Simulation summary

crystal, space group, system, method, remark, result
NH3 adlayer on the Si-terminated NiSi2(111) surface, -, 1.15 nm² of surface per periodic cell, harmonic free energies on optB88-vdW//rev-vdW-DF2, "not checked against measurements; rough, and ignores reactions", coverage in equilibrium with 10 Pa of NH3 at 200 °C 0.0 per nm²; coverage in equilibrium with 10 Pa of NH3 at 300 °C 0.0 per nm²; coverage in equilibrium with 10 Pa of NH3 at 400 °C 0.0 per nm²
a regular O atom near the interface of amorphous Al2O3 on ZnO(11-20), -, "0.5 Å into the amorphous Al2O3 from interface 1, total charge +1, reaction: O-H → H on another O, sought towards the channel's middle", r2SCAN + harmonic transition-state theory, one path at one site in one model; only H's modes are counted; no tunnelling; not checked against measurements, deuterium kinetic isotope effect (kH/kD) on the forward rate constant at 125 °C 4.1; deuterium kinetic isotope effect (kH/kD) on the forward rate constant at 400 °C 2.5
an interstitial O2 molecule in amorphous In-Ga oxide (In:Ga = 1:2), -, "at a site beside a void where it rests at charge 0 as a triplet O2 molecule, with O bonded to In at 2.48 Å, and O bonded to no metal, Fermi level at the conduction band minimum, against O2 gas", DFT (r2SCAN), "a learned potential made the glass; not checked against measurements, and a related check on crystals missed; without dispersion; one site in one model", "E_form, charge state 0 1.29 eV; E_form, charge state -1 0.65 eV; E_form, charge state -2 0.09 eV"
amorphous porous organosilicate (SiCOH) with a 2:3 molar ratio of methyl groups to silicon (Si27C18O45H54 structural model), -, "one NH3 molecule, at the migration bottleneck of one glass model, centred 2.45 Å from the nearest atom before gas insertion, tightest contact 2.29 Å from guest H to host H", transition-state theory on r2SCAN+rVV10, "not checked against measurements; the glass is a bond-switching model; the top is approximate, as no saddle converged; uncertain by an order of magnitude or more; a real film may be far more permeable", "log10 permeability coefficient (mol m⁻¹ s⁻¹ Pa⁻¹) for that cell at 25 °C, dilute gas -11.0; log10 permeability coefficient (mol m⁻¹ s⁻¹ Pa⁻¹) for that cell at 200 °C, dilute gas -12.1; log10 permeability coefficient (mol m⁻¹ s⁻¹ Pa⁻¹) for that cell at 400 °C, dilute gas -12.5"
H-terminated Si(100)-(2×1) with one H per dimer atom, -, "reaction Si-H* + Si(nPr)Cl3 → Si-Si(nPr)Cl2* + HCl (ligand exchange on a hydrogen-ended surface), cell cross-section 1.18 nm² parallel to the surface", transition-state theory on rev-vdW-DF2//r2SCAN+rVV10, not checked against measurements; another reaction may be faster, "lg(r/s⁻¹) per free surface site, gas → TS, 1 Torr, 100 °C -17.9; lg(r/s⁻¹) per free surface site, gas → TS, 1 Torr, 200 °C -14.1; lg(r/s⁻¹) per free surface site, gas → TS, 1 Torr, 300 °C -11.6; lg(r/s⁻¹) per free surface site, gas → TS, 1 Torr, 400 °C -9.8; log10(k/s⁻¹) from the adsorbed state at 100 °C -9.9; log10(k/s⁻¹) from the adsorbed state at 200 °C -5.1"
Os2Al3, I4/mmm, r2SCAN structure, hybrid DFT (HSE06), -, "(ρ₀λ)_a, constant mean free path 13.7 ×10⁻¹⁶ Ω m²; (ρ₀λ)_c, constant mean free path 43.3 ×10⁻¹⁶ Ω m²; resistivity-mean free path product ρλ in the constant-λ approximation (from the orientationally averaged conductivity) 17.7 ×10⁻¹⁶ Ω m²"
pristine monoclinic HfO2(-111), -, "surface O atom (bonded to Hf, and to Cl of the adsorbate; 1.2 Å above the adsorbate-free surface's top heavy atom) beside reacted ClF3 (split into ClF (on O) and 2 × F (on Hf)), surface coverage 0.76 nm⁻²", r2SCAN on r2SCAN+rVV10 geometries, other products may be lower, Q_Bader of O (ground state) -0.86 e
low-density a-SiO2, -, "one NH3 molecule, at the minimum-energy site of one simulation cell, centre 2.4 Å from the closest atom of the guest-free glass, closest contact N···Si = 2.03 Å", PBE0-D3(BJ) on r2SCAN+rVV10 geometries, not checked against measurements; the glass is a bond-switching model, "solution energy E_sol (gas-phase reference, negative = bound) -0.71 eV"
amorphous Si3N4 functionalized with NH2 (4.3/nm²) and NH (4.3/nm²), -, "etch step (*N)3Si(NH2) + HF(g) + NH3(g) → (*N)3SiF + NH3(g) + NH3(g) (HF replacing NH2, with NH3 as the proton's relay), four-coordinate Si site, Si-N = 1.72/1.75/1.77/1.77 Å in the initial state, 1.72 Å bond dissociates, 1.16 nm² periodic cell", r2SCAN+rVV10, "its edge-sharing tetrahedra may be unusually reactive; one patch of a glass that a learned potential made; one site of one small amorphous model; the surface is metastable, as it has a lower form", "r(Si–F) (newly formed bond, product) 1.61 Å"
MoF6* dissociation to MoF5* + F* on Zn/Mo(110) with 14.3 Zn atoms/nm², -, 1.12 nm² of surface per periodic cell, harmonic transition-state theory on RPBE//rev-vdW-DF2, "DFT didn't follow the whole path; may be too fast, as any rise to the separated fragments isn't counted", log₁₀ of the forward rate constant kf (s⁻¹) at 200 °C 0.2; log₁₀ of the forward rate constant kf (s⁻¹) at 300 °C 2.2; log₁₀ of the forward rate constant kf (s⁻¹) at 400 °C 3.7; log10 of the probability of reaction per surface impingement from the gas at 300 °C -5.0
gas-phase dissociative ionization e⁻ + Y(MeCp) → Y⁺ + MeCp + 2 e⁻, -, -, B2GP-PLYP-D3(BJ)//ωB97X-D3(BJ), not checked against measurements; a ground state's spin is unsure, thermochemical onset at 0 K 10.28 eV
surface-bound SiH2I on silicon-terminated tetragonal WSi2(112), -, -, rev-vdW-DF2, "this method missed its lab check; some starts fell apart, so it may be short-lived", "formation energy referenced to gas-phase SiH4, HI and H2 -1.74 eV"